Simulation summary

- the gas-phase reaction HfCp2Me2 + NH3 → HfCpMe2(NH2) + CpH: transition-state theory on r2SCAN-D4//PBE0-D3(BJ) (remark: not checked against measurements; the barrier from the reactants' complex may be much higher) log10 of the rate per molecule in s⁻¹ under 100 Pa of the co-reactant (200 °C) -10.8, log10 of the rate per molecule in s⁻¹ under 100 Pa of the co-reactant (300 °C) -8.4, log10 of the rate per molecule in s⁻¹ under 100 Pa of the co-reactant (400 °C) -6.7
- gas-phase reaction Zn(OEt)2 + NH3 → Zn(NH2)(OEt) + EtOH: transition-state theory on CCSD(T)//PBE0-D3(BJ) (remark: not checked against measurements; the saddle lies below the separated products; the reactants first form a complex; the barrier from the reactants' complex may be much higher) log10 of the rate per molecule in s⁻¹ under 100 Pa of the co-reactant (200 °C) 3.3, log10 of the rate per molecule in s⁻¹ under 100 Pa of the co-reactant (300 °C) 3.1, log10 of the rate per molecule in s⁻¹ under 100 Pa of the co-reactant (400 °C) 3.1
- gas-phase reaction Y(MeCp)3 + H2O → Y(MeCp)2(OH) + MeCpH: transition-state theory on ωB97M-V//PBE0-D3(BJ) (remark: not checked against measurements; the saddle lies below the separated products; the barrier from the reactants' complex may be much higher) log10 of the rate per molecule in s⁻¹ under 100 Pa of the co-reactant (200 °C) 1.6, log10 of the rate per molecule in s⁻¹ under 100 Pa of the co-reactant (300 °C) 1.8, log10 of the rate per molecule in s⁻¹ under 100 Pa of the co-reactant (400 °C) 2.0
- the gas-phase reaction Se(OtBu)2 + H2O → Se(OH)(OtBu) + tBuOH: transition-state theory on r2SCAN-D4//PBE0-D3(BJ) (remark: not checked against measurements; the barrier from the reactants' complex may be much higher) log10 of the rate per molecule in s⁻¹ under 100 Pa of the co-reactant (200 °C) -10.5, log10 of the rate per molecule in s⁻¹ under 100 Pa of the co-reactant (300 °C) -8.3, log10 of the rate per molecule in s⁻¹ under 100 Pa of the co-reactant (400 °C) -6.7
- gas-phase reaction NbMe5 + NH3 → NbMe4(NH2) + CH4: transition-state theory on r2SCAN-D4//PBE0-D3(BJ) (remark: not checked against measurements; the barrier from the reactants' complex may be much higher) log10 of the rate per molecule in s⁻¹ under 100 Pa of the co-reactant (200 °C) -2.4, log10 of the rate per molecule in s⁻¹ under 100 Pa of the co-reactant (300 °C) -1.6, log10 of the rate per molecule in s⁻¹ under 100 Pa of the co-reactant (400 °C) -1.0
- gas-phase reaction Sn(OMe)4 + H2S → Sn(OMe)3(SH) + MeOH: transition-state theory on PBE0-D3(BJ) (remark: not checked against measurements; the reactants first form a complex; the barrier from the reactants' complex may be much higher) log10 of the rate per molecule in s⁻¹ under 100 Pa of the co-reactant (200 °C) 3.4, log10 of the rate per molecule in s⁻¹ under 100 Pa of the co-reactant (300 °C) 3.2, log10 of the rate per molecule in s⁻¹ under 100 Pa of the co-reactant (400 °C) 3.0
- gas-phase reaction GeI4 + HF → GeFI3 + HI: transition-state theory on r2SCAN-D4//PBE0-D3(BJ) (remark: not checked against measurements; the barrier from the reactants' complex may be much higher) log10 of the rate per molecule in s⁻¹ under 100 Pa of the co-reactant (200 °C) -8.4, log10 of the rate per molecule in s⁻¹ under 100 Pa of the co-reactant (300 °C) -6.3, log10 of the rate per molecule in s⁻¹ under 100 Pa of the co-reactant (400 °C) -4.9
- gas-phase reaction SbEt3 + NH3 → SbEt2(NH2) + C2H6: transition-state theory on r2SCAN-D4//PBE0-D3(BJ) (remark: not checked against measurements; the barrier from the reactants' complex may be much higher) log10 of the rate per molecule in s⁻¹ under 100 Pa of the co-reactant (200 °C) -17.6, log10 of the rate per molecule in s⁻¹ under 100 Pa of the co-reactant (300 °C) -14.0, log10 of the rate per molecule in s⁻¹ under 100 Pa of the co-reactant (400 °C) -11.5
- the gas-phase reaction Si(NEtMe)4 + HF → SiF(NEtMe)3 + HNEtMe: transition-state theory on PBE0-D3(BJ) (remark: not checked against measurements; the barrier from the reactants' complex may be much higher) log10 of the rate per molecule in s⁻¹ under 100 Pa of the co-reactant (200 °C) -2.7, log10 of the rate per molecule in s⁻¹ under 100 Pa of the co-reactant (300 °C) -2.0, log10 of the rate per molecule in s⁻¹ under 100 Pa of the co-reactant (400 °C) -1.4
- the gas-phase reaction PtMe2(cod) + HF → PtMeF(cod) + CH4, cod: 1,5-cyclooctadiene: transition-state theory on CCSD(T)//PBE0-D3(BJ) (remark: not checked against measurements; the barrier from the reactants' complex may be much higher) log10 of the rate per molecule in s⁻¹ under 100 Pa of the co-reactant (200 °C) -7.8, log10 of the rate per molecule in s⁻¹ under 100 Pa of the co-reactant (300 °C) -6.0, log10 of the rate per molecule in s⁻¹ under 100 Pa of the co-reactant (400 °C) -4.7
- the gas-phase reaction VBr4 + H2O → VBr3(OH) + HBr: transition-state theory on CCSD(T)//PBE0-D3(BJ) (remark: not checked against measurements; the barrier from the reactants' complex may be much higher) log10 of the rate per molecule in s⁻¹ under 100 Pa of the co-reactant (200 °C) -2.4, log10 of the rate per molecule in s⁻¹ under 100 Pa of the co-reactant (300 °C) -1.4, log10 of the rate per molecule in s⁻¹ under 100 Pa of the co-reactant (400 °C) -0.7
- gas-phase reaction W(NEtMe)6 + NH3 → W(NH2)(NEtMe)5 + HNEtMe: transition-state theory on PBE0-D3(BJ) (remark: not checked against measurements; the barrier from the reactants' complex may be much higher) log10 of the rate per molecule in s⁻¹ under 100 Pa of the co-reactant (200 °C) -27.7, log10 of the rate per molecule in s⁻¹ under 100 Pa of the co-reactant (300 °C) -22.7, log10 of the rate per molecule in s⁻¹ under 100 Pa of the co-reactant (400 °C) -19.1
- gas-phase reaction ZrCp2Cl2 + NH3 → ZrCpCl2(NH2) + CpH: transition-state theory on ωB97M(2)//PBE0-D3(BJ) (remark: not checked against measurements; the barrier from the reactants' complex may be much higher) log10 of the rate per molecule in s⁻¹ under 100 Pa of the co-reactant (200 °C) -14.2, log10 of the rate per molecule in s⁻¹ under 100 Pa of the co-reactant (300 °C) -11.3, log10 of the rate per molecule in s⁻¹ under 100 Pa of the co-reactant (400 °C) -9.2
- gas-phase reaction As(OEt)3 + H2O → As(OH)(OEt)2 + EtOH: transition-state theory on ωB97M-V (remark: not checked against measurements; the barrier from the reactants' complex may be much higher) log10 of the rate per molecule in s⁻¹ under 100 Pa of the co-reactant (200 °C) -9.5, log10 of the rate per molecule in s⁻¹ under 100 Pa of the co-reactant (300 °C) -7.5, log10 of the rate per molecule in s⁻¹ under 100 Pa of the co-reactant (400 °C) -6.1
- the gas-phase reaction CoCl2 + SiH4 → CoHCl + SiH3Cl: transition-state theory on CCSD(T)//PBE0-D3(BJ) (remark: not checked against measurements; oxidative addition wasn't searched) log10 of the rate per molecule in s⁻¹ under 100 Pa of the co-reactant (200 °C) -4.4, log10 of the rate per molecule in s⁻¹ under 100 Pa of the co-reactant (300 °C) -2.9, log10 of the rate per molecule in s⁻¹ under 100 Pa of the co-reactant (400 °C) -1.9
- gas-phase reaction SiH2Me2 + H2O → SiH2Me(OH) + CH4: transition-state theory on PBE0-D3(BJ) (remark: not checked against measurements; the barrier from the reactants' complex may be much higher) log10 of the rate per molecule in s⁻¹ under 100 Pa of the co-reactant (200 °C) -16.9, log10 of the rate per molecule in s⁻¹ under 100 Pa of the co-reactant (300 °C) -13.5, log10 of the rate per molecule in s⁻¹ under 100 Pa of the co-reactant (400 °C) -11.1
- gas-phase reaction SnMe(NMe2)3 + H2O → Sn(NMe2)3(OH) + CH4: transition-state theory on ωB97M-V//PBE0-D3(BJ) (remark: not checked against measurements; the barrier from the reactants' complex may be much higher) log10 of the rate per molecule in s⁻¹ under 100 Pa of the co-reactant (200 °C) -12.8, log10 of the rate per molecule in s⁻¹ under 100 Pa of the co-reactant (300 °C) -10.1, log10 of the rate per molecule in s⁻¹ under 100 Pa of the co-reactant (400 °C) -8.2
- gas-phase reaction SiH2Me2 + H2O → SiHMe2(OH) + H2: transition-state theory on PBE0-D3(BJ) (remark: not checked against measurements; the barrier from the reactants' complex may be much higher) log10 of the rate per molecule in s⁻¹ under 100 Pa of the co-reactant (200 °C) -12.6, log10 of the rate per molecule in s⁻¹ under 100 Pa of the co-reactant (300 °C) -9.9, log10 of the rate per molecule in s⁻¹ under 100 Pa of the co-reactant (400 °C) -8.0
- gas-phase reaction IrCp(C2H4)2 + NH3 → Ir(NH2)(C2H4)2 + CpH: transition-state theory on r2SCAN-D4//PBE0-D3(BJ) (remark: not checked against measurements; the saddle lies below the separated products; the barrier from the reactants' complex may be much higher) log10 of the rate per molecule in s⁻¹ under 100 Pa of the co-reactant (200 °C) -13.6, log10 of the rate per molecule in s⁻¹ under 100 Pa of the co-reactant (300 °C) -9.7, log10 of the rate per molecule in s⁻¹ under 100 Pa of the co-reactant (400 °C) -8.0
- gas-phase reaction SiH3(NsBu2) + NH3 → SiH3(NH2) + HNsBu2: transition-state theory on ωB97M(2)//PBE0-D3(BJ) (remark: not checked against measurements; the barrier from the reactants' complex may be much higher) log10 of the rate per molecule in s⁻¹ under 100 Pa of the co-reactant (200 °C) -12.4, log10 of the rate per molecule in s⁻¹ under 100 Pa of the co-reactant (300 °C) -10.0, log10 of the rate per molecule in s⁻¹ under 100 Pa of the co-reactant (400 °C) -8.2
- the gas-phase reaction TiCp2Me2 + HF → TiCp2MeF + CH4: transition-state theory on PBE0-D3(BJ) (remark: not checked against measurements; the barrier from the reactants' complex may be much higher) log10 of the rate per molecule in s⁻¹ under 100 Pa of the co-reactant (200 °C) -0.6, log10 of the rate per molecule in s⁻¹ under 100 Pa of the co-reactant (300 °C) -0.1, log10 of the rate per molecule in s⁻¹ under 100 Pa of the co-reactant (400 °C) 0.3
- gas-phase reaction AsH2(tBu) + HF → AsH(tBu)F + H2: transition-state theory on PBE0-D3(BJ) (remark: not checked against measurements; the barrier from the reactants' complex may be much higher) log10 of the rate per molecule in s⁻¹ under 100 Pa of the co-reactant (200 °C) -18.5, log10 of the rate per molecule in s⁻¹ under 100 Pa of the co-reactant (300 °C) -14.7, log10 of the rate per molecule in s⁻¹ under 100 Pa of the co-reactant (400 °C) -12.1
- gas-phase reaction BiPh3 + HF → BiPh2F + C6H6: transition-state theory on ωB97M-V//PBE0-D3(BJ) (remark: not checked against measurements; the barrier from the reactants' complex may be much higher) log10 of the rate per molecule in s⁻¹ under 100 Pa of the co-reactant (200 °C) -5.3, log10 of the rate per molecule in s⁻¹ under 100 Pa of the co-reactant (300 °C) -3.9, log10 of the rate per molecule in s⁻¹ under 100 Pa of the co-reactant (400 °C) -3.0
- the gas-phase reaction Y(MeCp)3 + NH3 → Y(MeCp)2(NH2) + MeCpH: transition-state theory on PBE0-D3(BJ) (remark: not checked against measurements; the saddle lies below the separated products; the barrier from the reactants' complex may be much higher) log10 of the rate per molecule in s⁻¹ under 100 Pa of the co-reactant (200 °C) -2.7, log10 of the rate per molecule in s⁻¹ under 100 Pa of the co-reactant (300 °C) -1.7, log10 of the rate per molecule in s⁻¹ under 100 Pa of the co-reactant (400 °C) -1.0
- gas-phase reaction WO2Br2 + H2 → WO2HBr + HBr: transition-state theory on CCSD(T)//PBE0-D3(BJ) (remark: not checked against measurements) log10 of the rate per molecule in s⁻¹ under 100 Pa of the co-reactant (200 °C) -12.5, log10 of the rate per molecule in s⁻¹ under 100 Pa of the co-reactant (300 °C) -9.6, log10 of the rate per molecule in s⁻¹ under 100 Pa of the co-reactant (400 °C) -7.5
- gas-phase reaction Te(SiMe3)2 + H2O → Te(SiMe3)(OH) + SiHMe3: transition-state theory on PBE0-D3(BJ) (remark: not checked against measurements; the barrier from the reactants' complex may be much higher) log10 of the rate per molecule in s⁻¹ under 100 Pa of the co-reactant (200 °C) -29.6, log10 of the rate per molecule in s⁻¹ under 100 Pa of the co-reactant (300 °C) -23.9, log10 of the rate per molecule in s⁻¹ under 100 Pa of the co-reactant (400 °C) -19.9
- gas-phase reaction WH6 + H2O → WH5(OH) + H2: transition-state theory on ωB97M(2)//PBE0-D3(BJ) (remark: not checked against measurements; the reactants first form a complex; the barrier from the reactants' complex may be much higher) log10 of the rate per molecule in s⁻¹ under 100 Pa of the co-reactant (200 °C) 6.6, log10 of the rate per molecule in s⁻¹ under 100 Pa of the co-reactant (300 °C) 6.1, log10 of the rate per molecule in s⁻¹ under 100 Pa of the co-reactant (400 °C) 5.7
- gas-phase reaction V(NEt2)4 + H2O → V(NEt2)3(OH) + HNEt2: transition-state theory on ωB97M(2)//PBE0-D3(BJ) (remark: not checked against measurements; the barrier from the reactants' complex may be much higher) log10 of the rate per molecule in s⁻¹ under 100 Pa of the co-reactant (200 °C) -1.6, log10 of the rate per molecule in s⁻¹ under 100 Pa of the co-reactant (300 °C) -1.0, log10 of the rate per molecule in s⁻¹ under 100 Pa of the co-reactant (400 °C) -0.6
- the gas-phase reaction SeH2 + NH3 → SeH(NH2) + H2: transition-state theory on CCSD(T)//PBE0-D3(BJ) (remark: not checked against measurements; the barrier from the reactants' complex may be much higher) log10 of the rate per molecule in s⁻¹ under 100 Pa of the co-reactant (200 °C) -32.0, log10 of the rate per molecule in s⁻¹ under 100 Pa of the co-reactant (300 °C) -25.9, log10 of the rate per molecule in s⁻¹ under 100 Pa of the co-reactant (400 °C) -21.6
- gas-phase reaction HfBr4 + H2O → HfBr3(OH) + HBr: transition-state theory on ωB97M(2)//PBE0-D3(BJ) (remark: not checked against measurements; the barrier from the reactants' complex may be much higher) log10 of the rate per molecule in s⁻¹ under 100 Pa of the co-reactant (200 °C) 0.6, log10 of the rate per molecule in s⁻¹ under 100 Pa of the co-reactant (300 °C) 1.2, log10 of the rate per molecule in s⁻¹ under 100 Pa of the co-reactant (400 °C) 1.5
- gas-phase reaction InMe2(dmp) + H2O → InMe(OH)(dmp) + CH4, dmp: 3-dimethylaminopropyl: transition-state theory on ωB97M-V//PBE0-D3(BJ) (remark: not checked against measurements; the barrier from the reactants' complex may be much higher) log10 of the rate per molecule in s⁻¹ under 100 Pa of the co-reactant (200 °C) -5.1, log10 of the rate per molecule in s⁻¹ under 100 Pa of the co-reactant (300 °C) -3.8, log10 of the rate per molecule in s⁻¹ under 100 Pa of the co-reactant (400 °C) -2.9
- gas-phase reaction Zn(NEtMe)2 + H2O → Zn(NEtMe)(OH) + HNEtMe: transition-state theory on PBE0-D3(BJ) (remark: not checked against measurements; the saddle lies below the separated products; the reactants first form a complex; the barrier from the reactants' complex may be much higher) log10 of the rate per molecule in s⁻¹ under 100 Pa of the co-reactant (200 °C) 5.3, log10 of the rate per molecule in s⁻¹ under 100 Pa of the co-reactant (300 °C) 4.8, log10 of the rate per molecule in s⁻¹ under 100 Pa of the co-reactant (400 °C) 4.5